Simulation summary

hexagonal CeSeF (space group P6_3/mmc, #194), lattice fixed to that of CeSF
functional: r2SCAN meta-GGA
total magnetic moment per atom: 0.33 Bohr magnetons per atom

trigonal BaSrIrZn6 (space group P3m1, #156)
functional: HISS
calculated band-gap energy: 0.00 eV

rhombohedral Au4Ag3In3Sn2 (space group R3m, #160)
functional: DFT (PBEsol)
density of states within about 0.4 eV of the Fermi energy: 0.350 states/eV per atom

wurtzite GaAs (space group P6_3mc, #186), -1.5% equibiaxial strain in (11-20)
functional: TASK
hole eff. mass (directional harmonic avg.): 0.201 m_e
experiment: unstrained GaAs (phase not stated): hole mass 0.082 m_e (smallest effective mass)

cubic Ti4CuTe8 (space group F-43m, #216)
functional: DFT-LDA
remark: doubtful: it includes the strain energy of another functional's geometry
enthalpy of formation: -0.59 eV per atom

monoclinic MgZnTiO4 (space group Cm, #8)
functional: DFT (PBEsol)
calculated band-gap energy: 2.42 eV

alpha-Y2Si2O7 (space group P-1)
functional: HSE06 hybrid DFT
calculated Eg (direct): 6.684 eV

tetragonal USn3 (space group P4/mmm, #123)
functional: DFT (PBEsol)
lattice parameter along the a axis: 4.559 Å
lattice constant c: 4.541 Å
calculated density: 10.45 g/cm^3
avg. NN distance rNN: 3.218 Å
minimum first-shell distance around Sn: 3.218 Å
maximum first-shell Sn–neighbour separation r_max: 3.224 Å
experiment: USn3 (Pm-3m): density 10 g/cm³ (X-ray diffraction)

moncheite (PtTe2), +1% equibiaxial strain in (0001)
functional: r2SCAN meta-GGA
lattice parameter along the a axis: 4.087 Å
calculated density: 9.594 g/cm^3
avg. NN distance rNN: 2.717 Å
minimum first-shell distance around Te: 2.717 Å
maximum first-shell Te–neighbour separation r_max: 2.717 Å
out-of-plane strain normal to (0001): -1.691 %
experiment: unstrained PtTe2 (CdI2 type (C6), P-3m1): a = 4.01, c = 5.2 Å; unstrained PtTe2 (moncheite, P-3m1): density 10.16 g/cm³

trigonal ordered Ga0.5Al0.5Se0.875S0.125 (space group P3m1, #156), +4.5% equibiaxial strain in (0001)
functional: HSE06+D3
calculated Eg (direct): 0.994 eV
strain energy: 34.13 meV per atom
⟨σ∥⟩ (tension positive): 4.604 GPa

orthorhombic Mn4FeGe (space group Cmmm, #65)
functional: DFT (PBEsol)
remark: doubtful
lattice parameter along the a axis: 3.671 Å
b: 9.836 Å
lattice constant c: 3.675 Å
calculated density: 8.715 g/cm^3
avg. NN distance rNN: 2.408 Å

orthorhombic Lu3Se2S (space group Immm, #71)
functional: MS1
density of states within about 0.2 eV of the Fermi energy: 0.431 states/eV per atom